Computed values

cubic GdYAgIn [F-43m]; DFT (r2SCAN); energy of formation -0.46 eV/atom
monoclinic Ba2CuWO6 [C2]; r²SCAN+U; energy above hull 28 meV/atom; density 7.34 g/cm³
triclinic RbNaCuBr4 [P-1]; r²SCAN+U+rVV10; quadrupole coupling size (Na) 0.983 MHz; highest NQR line (Na) 0.546 MHz; field gradient Vzz (Cu) -12.3 ×10²¹ V/m²; field gradient's asymmetry (Cu) 0.33; quadrupole coupling size (Cu) 65.3 MHz; highest NQR line (Cu) 33.2 MHz
orthorhombic Sc6SnSe4 [Cmcm]; DFT (r2SCAN); states at the Fermi level 0.64 per eV per atom
tetragonal Sc2RuIn [P4/mmm]; DFT (r2SCAN); wavelength (dip in reflectance) 410 nm; reflectance (dip in reflectance) 44 %
monoclinic C14H12CoF2O6 [P21/c]; r²SCAN+rVV10; energy of formation -0.54 eV/atom
hexagonal HfCrSi [P-62m]; DFT (r2SCAN); states at the Fermi level per eV per atom of its element (Hf 5d) 0.29; states at the Fermi level per eV per atom of its element (Cr 3d) 0.56; states at the Fermi level per eV per atom of its element (Si 3p) 0.085
tetragonal Ag2BeGeO4 [I-4]; DFT (r2SCAN); gap slope with pressure 4.5 meV/GPa; calculated gap slope with log volume -0.57 eV; calculated least direct gap slope with log volume -0.92 eV; hydrostatic bulk modulus 128 GPa
triclinic CuNi2(PO4)2 [P-1]; r²SCAN+U; calculated least direct gap 2.00 eV
monoclinic Li3Ni2RuO6 [C2/m]; r²SCAN+U; electron mass (along a) 1.1 m_e; electron mass (along b) 1.1 m_e
ScZrRuAl [P4mm]; DFT (r2SCAN); resistivity times mean free path along worst axis 54.0 ×10⁻¹⁶ Ω m²
Rb2PdSe2 [Immm]; hybrid DFT (HSE06); calculated band gap 1.83 eV
trigonal CaRe3(OH)3S4·3H2O [P-3]; r²SCAN+rVV10 shifted to the HSE06 gap; onset of direct absorption at 1 per μm 3.81 eV; calculated onset above band gap 0.35 eV; onset of direct absorption at 10 per μm 3.90 eV; direct absorption at 589 nm 0.00 per μm; efficiency of an ideal solar cell 0.5 μm thick by direct absorption 0.3 %
rhombohedral BiInSe2 [R3m]; r²SCAN+rVV10; mean Bader charge (Bi) 1.09 e; mean Bader charge (In) 0.62 e; mean Bader charge (Se) -0.86 e
tetragonal La5Sc4Sn4 [I4/m]; DFT (r2SCAN); volume 30.6 Å³/atom
monoclinic FePt5 [C2/m]; DFT (r2SCAN); volume 14.9 Å³/atom